Computed values

When the reaction [C8H17S]* + Mo(CO)6 → [C8H17S]Mo(CO)5* + CO at a full inhibitor layer of 1-octanethiol (bound by OctSH → C8H17S* + ½ H2; 5.9 per nm²), less one molecule per cell, on bare (110) face of molybdenum (1.54 nm² supercell) is calculated with r2SCAN+rVV10 (remark: not checked against measurements; a structure isn't fully relaxed; from a constrained structure, not a true saddle; the reference layer relaxed to a lower form), the ΔE‡ relative to the separated reactants is 2.56 eV and the activation barrier relative to the adsorbed state is 3.00 eV.
When the gas-phase abstraction Cu(iPr-amd) + CH3 → Cu(CH3CH(CH3)NC(CH2)NCH(CH3)CH3) + CH4 (iPr-amd: N,N'-diisopropylacetamidinate) is calculated with ωB97M-V//ωB97X-D3(BJ) (remark: this method missed its lab check on activation energies), the enthalpic barrier at 298 K from infinitely separated reactants along the doublet reaction path is 41.3 kJ mol⁻¹.
We ran binary-encounter-Bethe (BEB) theory on Hartree-Fock orbitals with an ωB97M-V threshold on gaseous SnI (name: tin monoiodide) (remark: not checked against measurements) and found that its σ_ion (total, electron impact, 8 eV) is 0.271 Å², its σ_ion (total, electron impact, 10 eV) is 0.846 Å², its σ_ion (total, electron impact, 12 eV) is 2.40 Å², its σ_ion (total, electron impact, 15 eV) is 4.54 Å², its σ_ion (total, electron impact, 20 eV) is 7.18 Å² and its σ_ion (total, electron impact, 30 eV) is 9.69 Å².
We ran PBEsol ΔSCF on r2SCAN+rVV10 geometries on a surface Si atom (bonded to 3 Co and Si, and to Mo of the adsorbate; level with the adsorbate-free surface's top heavy atom; one of 2 alike) beside reacted Mo(CO)6 (split into C5MoO5 (on Co and Si) and CO (on Co)) on bare CoSi2(111), ending in a Si-Co-Si trilayer (coverage 0.91 per nm²) (remark: its lab check passed, but had no case like this; other products may be lower) and found that its Si 2p3/2 binding energy (referenced to the Fermi level, calibrated to one measured line) is 99.12 eV and its Si 2p3/2 binding energy shift relative to the substrate peak is -0.46 eV.